{"compound": "As2NiRb2", "space_group": "#63", "method": "r2SCAN meta-GGA", "electronic permittivity": 7.48}
{"compound": "Fe2PdPt", "space_group": "#123", "method": "r2SCAN meta-GGA", "density [g/cm³]": 12.43, "energy above competing phases [meV/atom]": 1, "cohesive energy [eV/atom]": 5.02, "states at Fermi level [per eV per atom]": 0.61}
{"compound": "O3Ti2", "space_group": "#70", "method": "r2SCAN+U with independent particles and r2SCAN+U's gap, at long wavelengths", "long-wave birefringence by independent particles": 0.571, "long-wave refractive index by independent particles": 3.76}
{"compound": "F6Rb3Sb", "space_group": "#14", "method": "r2SCAN+rVV10", "net moment [μB per atom]": 0.00}
{"compound": "ZnSiN2", "space_group": "I-42d", "method": "r2SCAN meta-GGA", "volume [Å³ per atom]": 10.2}
{"compound": "GePSbSe (0001)", "space_group": "#160", "method": "r2SCAN+rVV10", "surface energy [J/m²]": 0.20}
{"compound": "ScMo2O6", "space_group": "P21", "method": "Boltzmann equation in the hybrid HSE06", "share of the lattice thermal conductivity that is tunnelling between modes at 300 K by the Boltzmann equation in HSE06 [%]": 6.57, "mean width of the phonons, as a share of their frequency, in HSE06 at 300 K [%]": 1.9}
{"compound": "Nb2Mo2C3", "space_group": "C2/m", "method": "DFT (PBEsol)", "bulk modulus [GPa]": 228}
{"compound": "BBeTa (116)", "space_group": "#119", "method": "r2SCAN meta-GGA", "work function [eV]": 4.69}
{"compound": "AlCoCrFeO12Tb4", "space_group": "#2", "method": "r2SCAN+rVV10", "remark": "4f moments left out", "net moment [μB per atom]": 0.10}
{"compound": "Be3SiAs2Se2", "space_group": "Pmc21", "method": "r2SCAN meta-GGA", "shear modulus [GPa]": 59, "Young's modulus [GPa]": 143}
{"compound": "CaNiO6Si2", "space_group": "#15", "method": "Boltzmann equation in r2SCAN+U", "remark": "without scattering by spins", "ratio of the best direction's lattice thermal conductivity to the worst's at 300 K by the Boltzmann equation in r2SCAN+U": 1.76, "lattice thermal conductivity in its worst direction at 300 K by the Boltzmann equation in r2SCAN+U [W/(m K)]": 5.97, "mean lattice thermal conductivity at 300 K by the Boltzmann equation in r2SCAN+U [W/(m K)]": 7.77}